DFT results

When AlCu3Nb2(10-10) [P63/mmc, no. 194] (thickness t = 12.8 Å) is calculated with HSE06, the computed band gap is 0.0 eV.